Calculated properties

PBEsol on HSE06 geometries run on Si, substitutional aluminum dopant neighboring interstitial iron, charge +1, spin 2, about Cs symmetry, nucleus: Si with 3 Si at 2.35 to 2.40 Å, 1 Al at 2.51 Å and 1 Fe at 2.61 Å, 2.61 Å from the atom with the most spin, mean of 2 alike (remark: the isotropic part lacks core polarization) finished: isotropic ²⁹Si hyperfine coupling a = -6.53 MHz, axial ²⁹Si hyperfine coupling b (A∥ = a + 2b) = -2.85 MHz